Simulation summary

Ca2Y6Th2Sc2C15 [P2/m] by PBEsol -> density 5.34 g/cm³, energy above competing phases 74 meV/atom, states at Fermi level 0.41 per eV per atom
HgIn2SSe3 [R-3m], NSP calculation by r2SCAN+rVV10 -> density 6.48 g/cm³, cohesive energy 3.04 eV/atom
LiN3Na2Sn3 [P31m] by r2SCAN+rVV10 -> density 4.96 g/cm³, cohesive energy 3.43 eV/atom
SrAlTaO5 [C2/c] by r2SCAN -> density 5.87 g/cm³, energy above competing phases 9 meV/atom, cohesive energy 6.76 eV/atom
In2S2Se [I4_1md] by r2SCAN+rVV10 -> density 4.10 g/cm³, energy above competing phases 70 meV/atom, cohesive energy 3.50 eV/atom
BiLaO2Se [P4/mmm] by r2SCAN -> density 7.74 g/cm³, energy above competing phases 51 meV/atom, cohesive energy 5.08 eV/atom
HIPt2Sb2Sr3 [R3m] by r2SCAN+rVV10 -> density 7.08 g/cm³, energy above competing phases 20 meV/atom, cohesive energy 4.21 eV/atom, states at Fermi level 0.32 per eV per atom
O16Sn8TaTi3 [C222] by r2SCAN+U -> density 5.74 g/cm³
LiSn3 [I-42d] by HSE06+D3 -> density 6.12 g/cm³, energy above competing phases 173 meV/atom
Y10Hf13N24 [P-3m1] by r2SCAN -> density 9.81 g/cm³, energy above competing phases 31 meV/atom, cohesive energy 7.03 eV/atom, states at Fermi level 0.19 per eV per atom
B3O6RbSr [C222_1] by r2SCAN -> density 2.77 g/cm³, energy above competing phases 81 meV/atom, cohesive energy 6.14 eV/atom
wolframite-type scandium tantalate by r2SCAN -> density 6.89 g/cm³, energy above competing phases -71 meV/atom, cohesive energy 7.37 eV/atom
Ag13CuGa7In7O28 [P3] by r2SCANh -> density 7.22 g/cm³
Al7As16BeGa7Pb [C2] by HSE06 -> density 4.72 g/cm³
Hg10PbS8TcTe4 [P1] by r2SCAN+rVV10 -> density 7.59 g/cm³, energy above competing phases 177 meV/atom, cohesive energy 2.28 eV/atom
RhSn2 [I4/mcm] by r2SCAN -> density 9.56 g/cm³, energy above competing phases 51 meV/atom, cohesive energy 4.34 eV/atom, states at Fermi level 0.39 per eV per atom; vs experiment: RhSn2 (CoGe2 type): density = 9.39 g/cm³ (low-temperature form)